Calculated properties

When Mg2NiSe2O6Cl2 (space group C2/m, #12) is calculated with r²SCAN+U, the abs(C_Q) for Ni is 48.3 MHz, the position of the highest-frequency peak in the nickel NQR spectrum is 24.4 MHz, the electric field gradient V_zz at Se is -35.7 ×10²¹ V/m², the asymmetry parameter of the electric field gradient at Se is 0.11, the electric field gradient V_zz at Cl is 5.51 ×10²¹ V/m² and the asymmetry parameter of the electric field gradient at Cl is 0.89.
We ran r²SCAN on cubic Laves phase Ni2Pr and found that its average Bader charge of Pr is 1.21 e and its average Bader charge of Ni is -0.61 e.